Computed values

According to DFT-HSE06, the (110) surface of ZrAuGa in Pnma (5.2 Å film) has a density of states within about 0.2 eV of the Fermi level of 0.417 states/eV per atom.